First-principles data

Ac$_2$MgGeO$_6$ (R32), (10$\bar{1}$1) facet
functional: r²SCAN
surface energy σ: 1.21 J/m^2

HfGe$_2$ (hafnium digermanide) (P4/nmm), (112) facet
functional: r²SCAN
surface energy σ: 0.97 J/m^2

CoIn3 (P42/mnm), (112) surface, no spin
functional: r²SCAN+rVV10
surface energy σ: 1.09 J/m^2

Sb$_3$SeS$_3$ (P$\bar{1}$), (100) facet
functional: r²SCAN+D4
remark: perhaps lowered by a distortion
surface energy σ: 0.16 J/m^2

Ta$_2$Co$_2$GeSi (P$\bar{4}$m2), (001) facet, non-spin-polarized
functional: r²SCAN
remark: may be polar
surface energy σ: 2.99 J/m^2

Sr$_2$BeTiO$_5$ (Imma), (031) facet
functional: r²SCAN
surface energy σ: 1.15 J/m^2

Ti$_3$Nb$_2$Ru$_2$ (R$\bar{3}$m), (0001) facet
functional: r²SCAN
surface energy σ: 2.57 J/m^2

Cs3RbPtTe (Pmn21), (110) surface
functional: r²SCAN+rVV10
surface energy σ: 0.31 J/m^2

Nb$_6$PdAu (Pm$\bar{3}$), (312) facet
functional: r²SCAN
surface energy σ: 2.42 J/m^2

CsCl-type LiPd, (310) facet
functional: r²SCAN
surface energy σ: 1.21 J/m^2

La$_3$InSe$_6$ (Cmc2$_1$), (110) facet
functional: r²SCAN+rVV10
surface energy σ: 0.60 J/m^2

MoO$_3$ (molybdenum trioxide) (P$\bar{6}$2m), (10$\bar{1}$0) facet
functional: r²SCAN
surface energy σ: 0.35 J/m^2